First-principles data

antifluorite K2Te | DFT (PBE) | orientationally averaged electronic relative permittivity ε_r,∞ 3.480 | n_∞ (orientational average) 1.865 | birefringence Δn (n_e − n_o) 0.000
cubic Al4SbAs3 [P-43m], neutral Vac_Sb center, 32-atom supercell | PBEsol0 | theoretical HOMO-LUMO energy gap ΔE_HL 0.000 eV
monoclinic Cu3In2AlO6 [C2/m], neutral Vac_O center (next to 2 Al, 1 Cu and 1 In), relative to the pure elements, supercell of 36 atoms | MACE-MPA-0 (machine-learned potential) | ΔE_f 4.3 eV
tetragonal Cs2AgInClF5 [I4mm] | DFT (PBEsol) | electron band mass 0.44 mₑ
trigonal WMoS2Te2 [P3m1], In_Mo center (next to 6 Te), doped with 16.7% indium | DFT-LDA (remark: doubtful) | total spin moment m_s of the cell 0.075 Bohr magnetons | largest local spin magnetic moment μ_spin 0.015 Bohr magnetons
trigonal LaYO3 [P3m1], neutral La_Y center, relative to the pure elements, supercell of 30 atoms | SevenNet-0 (machine-learned potential) | ΔE_f 0.1 eV
GeIn2Te4, I_Te center (3-fold site) in a sheet, 1/16 substitution | PET-OMAD-S (machine-learned potential) | ΔE_sub -0.8 eV
L12 MnZn3 [Pm-3m], (111) face, 8.8 Å thick | DFT-LDA (remark: not the ground state) | density of states within about 0.2 eV of the Fermi energy 0.542 states/eV per atom | largest local spin magnetic moment μ_spin 3.978 Bohr magnetons
rhombohedral NiFe [R-3m], (11-20) face, 6.3 Å thick | DFT (PBE) | surface energy γ 2.2 J/m²
2H-AlP, (11-20) face, 9.7 Å thick | r2SCAN meta-GGA | IP 6.1 eV
monoclinic WMo3S5Se3 [Pm] | r2SCAN+rVV10 | average volume per atom 19 A^3/atom
AlB2-type NbB2 [P6/mmm], neutral Nb vacancy, 24-atom cell | DFT (PBE) | density of states within about 0.4 eV of the Fermi energy 0.242 states/eV per atom
anhydrite (CaSO4) [Cmcm], neutral Ca vacancy, 48-atom cell | HSEsol | theoretical widest gap in the density of states around E_F 7.410 eV | theoretical HOMO-LUMO energy gap ΔE_HL 0.087 eV | total spin moment m_s of the cell 2 Bohr magnetons | largest local spin magnetic moment μ_spin 0.256 Bohr magnetons
PdCoO2 delafossite | DFT (PBEsol) (remark: doubtful) | density of states within about 0.2 eV of the Fermi energy 0.225 states/eV per atom
rhombohedral MgCdTe2 [R3m], neutral Te_Mg center, relative to the pure elements, supercell of 28 atoms | DFT-LDA (remark: doubtful: it includes the strain energy of another functional's geometry) | ΔE_f 3.0 eV
orthorhombic NbWSe4 [Pmmn] | DFT-LDA (remark: doubtful: it includes the strain energy of another functional's geometry) | ΔH_f -0.7 eV atom⁻¹